DFT results

C1 Cr2 In2 [P63/mmc] by PET-OMat-S (machine-learned potential) => elastic constant C44 34.81 GPa, Poisson's ratio (Hill average) 0.287, longitudinal speed of sound in a polycrystal 4.596 km/s, transverse speed of sound in a polycrystal 2.514 km/s, elastic Debye temperature 336.8 K
C2 Hf4 Pb1 Se1 [P-6m2] by PET-OMat-S (machine-learned potential) => elastic constant C44 87.44 GPa, Poisson's ratio (Hill average) 0.244, longitudinal speed of sound in a polycrystal 4.482 km/s, transverse speed of sound in a polycrystal 2.606 km/s, elastic Debye temperature 334.0 K
Mn2Ti2CSi2 [I4/mmm], on the lattice of Mn2Zr2CSi2 by PET-OMat-S (machine-learned potential) => elastic constant C44 44.80 GPa, Poisson's ratio (Hill average) 0.232, longitudinal speed of sound in a polycrystal 6.142 km/s, transverse speed of sound in a polycrystal 3.629 km/s, elastic Debye temperature 496.2 K
Ta7 Zn6 [R-3m] by PET-OMAD-S (machine-learned potential) => elastic constant C44 77.52 GPa, Poisson's ratio (Hill average) 0.301, longitudinal speed of sound in a polycrystal 4.541 km/s, transverse speed of sound in a polycrystal 2.421 km/s, elastic Debye temperature 322.9 K
Co1 Fe3 Nb2 [R-3m] by MACE-MPA-0 (machine-learned potential) => elastic constant C44 43.88 GPa, Poisson's ratio (Hill average) 0.364, longitudinal speed of sound in a polycrystal 5.243 km/s, transverse speed of sound in a polycrystal 2.426 km/s, elastic Debye temperature 344.3 K
ordered Mg0.25Cd0.75S [R-3m] by SevenNet-l3i5 (machine-learned potential) => elastic constant C44 27.73 GPa, Poisson's ratio (Hill average) 0.316, longitudinal speed of sound in a polycrystal 4.731 km/s, transverse speed of sound in a polycrystal 2.454 km/s, elastic Debye temperature 300.4 K
Be1 Hg1 S2 [R3m] by PET-OMAD-S (machine-learned potential) => elastic constant C44 34.10 GPa, Poisson's ratio (Hill average) 0.310, longitudinal speed of sound in a polycrystal 4.296 km/s, transverse speed of sound in a polycrystal 2.254 km/s, elastic Debye temperature 280.6 K
As1 I1 Sr2 [R-3m] by SevenNet-l3i5 (machine-learned potential) => elastic constant C44 13.05 GPa, Poisson's ratio (Hill average) 0.304, longitudinal speed of sound in a polycrystal 3.299 km/s, transverse speed of sound in a polycrystal 1.751 km/s, elastic Debye temperature 175.4 K